With LDA, we obtain for rhenium nitride tetrachloride in I4 a lowest optical phonon at the zone centre (negative if imaginary) of 128.6 cm⁻¹.